## (001)-oriented tetragonal PRu2SiSr surface (space group No. 107), top layer P, then 2 Ru
DFT-r2SCAN results
work function: 5.35 eV

## (101)-oriented ThCr2Si2-type As2BaRu2 surface (space group No. 139), top layer half a layer of Ba, then Ru
DFT-r2SCAN results
work function: 2.86 eV

## (10-12)-oriented hexagonal AuGeTb surface (space group No. 186), top layer half a layer of Au, then Ge and 2 Tb
DFT-r2SCAN results
work function: 3.48 eV

## (0001)-oriented trigonal Ga2Rh3Sc surface (space group No. 164), top layer half a layer of Sc, then Rh
DFT-r2SCAN results
work function: 3.07 eV

## Mn2Al3 (space group P4132), (110) surface, ending in Al over 2 Al
DFT-r2SCAN results
work function: 4.24 eV

## (10-10)-oriented hexagonal AgSiSm surface (space group No. 189), top layer AgSiSm, then Ag
DFT-r2SCAN results
work function: 3.28 eV

## Cu2HgSnTe2S2 (space group C2), (001) surface, ending in Hg over Te
r2SCAN+rVV10 results
work function: 5.12 eV

## LaNiCuAl (space group R3m), (0001) surface, ending in Ni over Al
DFT-r2SCAN results
work function: 4.44 eV

## (101)-oriented tetragonal GeIn4S3 surface (space group No. 139), top layer InS, then InS and InS
DFT-r2SCAN results
work function: 4.36 eV

## (0001)-oriented rhombohedral BNbS surface (space group No. 166), top layer S, then Nb
r2SCAN+rVV10 results
work function: 5.84 eV

## (001)-oriented tetragonal In2Rh4YZn surface (space group No. 123), top layer half a layer of Rh, then YIn
DFT-r2SCAN results
work function: 3.77 eV

## (110)-oriented tetragonal Li2Sn5 surface (space group No. 127), top layer 2 Sn, then Li
DFT-r2SCAN results
work function: 3.95 eV

## (100)-oriented Heusler Co2GeMn surface, top layer 2 Co, then MnGe
DFT-r2SCAN results
work function: 4.19 eV

## (10-10)-oriented hexagonal Al2Pd3Sr surface (space group No. 191), top layer Al, then 2 Pd
DFT-r2SCAN results
work function: 4.25 eV

## (101)-oriented tetragonal BaGe2Rh2 surface (space group No. 139), top layer Ge, then Rh
DFT-r2SCAN results
work function: 4.12 eV

## rock-salt ScP (space group Fm-3m), (110) surface, ending in half a plane of ScP over ScP
DFT-r2SCAN results
work function: 4.40 eV

## (001)-oriented tetragonal Ga2GeLaPt surface (space group No. 107), top layer half a layer of La, then Ge
DFT-r2SCAN results
work function: 3.12 eV

## (103)-oriented tetragonal Ba10Bi4O3 surface (space group No. 139), top layer BaO, then Ba
r2SCAN+rVV10 results
work function: 2.26 eV

## (011)-oriented orthorhombic Ca2NiSn6 surface (space group No. 38), top layer Sn, then Ca and Sn
DFT-r2SCAN results
work function: 4.20 eV

## (121)-oriented orthorhombic AlHf2Si2 surface (space group No. 71), top layer Hf, then Si
DFT-r2SCAN results
work function: 3.87 eV

## CaMgAu (space group Pnma), (100) surface, ending in Ca over Mg
DFT-r2SCAN results
work function: 2.81 eV

## (110)-oriented tetragonal BiCu3Se4 surface (space group No. 121), top layer Se, then 2 Cu
DFT-r2SCAN results
work function: 5.42 eV

## La4Pd10In21 (space group C2/m), (20-1) surface, ending in In over In and La
DFT-r2SCAN results
work function: 3.74 eV

## (101)-oriented tetragonal Cu4Ga2ScTi surface (space group No. 123), top layer ScTi, then Cu
DFT-r2SCAN results
work function: 2.87 eV

## HfRh4Al3 (space group R-3m), (10-11) surface, ending in Rh over Al
DFT-r2SCAN results
work function: 4.23 eV

## (101)-oriented chalcopyrite CdSb2Sn surface, top layer Cd, then Sb and Sn
r2SCAN+rVV10 results
work function: 4.75 eV

## (111)-oriented cubic Fe2GaV surface (space group No. 225), top layer half a layer of Fe, then Ga
DFT-r2SCAN results
work function: 4.25 eV

## Mg2NbRh3 (space group P-3m1), (0001) surface, ending in half a plane of Rh over Mg
DFT-r2SCAN results
work function: 3.95 eV

## (01-12)-oriented rhombohedral Ir3Sc4Zn surface (space group No. 166), top layer half a layer of Ir, then 2 Sc
DFT-r2SCAN results
work function: 3.65 eV

## (110)-oriented Cr23C6-type B6Co23 surface, top layer Co, then 4 Co
DFT-r2SCAN results
work function: 4.72 eV

## (100)-oriented monoclinic La6O5Se9Ti3 surface (space group No. 12), top layer Se, then Se and La
DFT-r2SCAN results
work function: 6.25 eV

## (103)-oriented monoclinic GePtSr2 surface (space group No. 11), top layer Sr0.5Pt0.5Ge0.5 (out of GePtSr2), then Sr1.5Pt0.5Ge0.5 (out of GePtSr2) and GePtSr2
DFT-r2SCAN results
work function: 2.85 eV